Computed values

Calculations on F-decorated Σ5 (310)[001] symmetric tilt GB in face-centred cubic Rh (interstitial site, solute coverage 1.09 atoms/nm²) with DFT (r2SCAN) yield a d_min(F-Rh) of 2.07 Å, a net atomic charge of the F solute from Bader analysis of -0.69 e and a dilation normal to the GB plane relative to the clean GB of 0.08 Å.